DFT results

Compound	Space group	Case	Method	Atomic volume [Å³ per atom]
PtPb2	Fm-3m	-	SCAN	25.0
AcZn2VN4	I-42m	+2% [001] uniaxial strain	MACE-MPA-0+D3(BJ) (machine-learned potential)	13.0